DFT results

We ran ωB97M-V//ωB97X-D3(BJ) on gaseous FeF2(CO)3 (name: tricarbonyldifluoroiron) (remark: a ground state's spin is unsure) and found that its change in the cation's energy on relaxing from the neutral's geometry is -0.34 eV.
When gaseous RuBr(CO)4 (name: bromotetracarbonylruthenium) is calculated with ωB97M-V//ωB97X-D3(BJ), the change in the cation's energy on relaxing from the neutral's geometry is -0.36 eV and the change in the anion's energy on relaxing from the neutral's geometry is -0.53 eV.
When gaseous VI3 (name: vanadium triiodide) is calculated with ωB97M-V//ωB97X-D3(BJ) (remark: spin-contaminated), the change in the cation's energy on relaxing from the neutral's geometry is -0.15 eV.
When gaseous GaF2(OH) (name: difluoro(hydroxo)gallium) is calculated with ωB97M-V//ωB97X-D3(BJ), the change in the cation's energy on relaxing from the neutral's geometry is -0.96 eV and the change in the anion's energy on relaxing from the neutral's geometry is -1.05 eV.
We ran ωB97M-V//ωB97X-D3(BJ) on gaseous MoH2Cl (name: chlorodihydridomolybdenum) and found that its change in the cation's energy on relaxing from the neutral's geometry (the cation is rearranged) is -1.01 eV and its change in the anion's energy on relaxing from the neutral's geometry is -0.71 eV.
We ran ωB97M-V//ωB97X-D3(BJ) on gaseous PH2F (name: fluorophosphine) and found that its change in the cation's energy on relaxing from the neutral's geometry is -0.64 eV.
We ran ωB97M-V//ωB97X-D3(BJ) on gaseous BBr3(CO) (name: tribromo(carbonyl)boron) and found that its change in the cation's energy on relaxing from the neutral's geometry is -0.41 eV and its change in the anion's energy on relaxing from the neutral's geometry is -1.11 eV.
When gaseous W(CO)4(N2) (name: tetracarbonyl(dinitrogen)tungsten) is calculated with ωB97M-V//ωB97X-D3(BJ), the change in the cation's energy on relaxing from the neutral's geometry is -0.18 eV and the change in the anion's energy on relaxing from the neutral's geometry is -0.16 eV.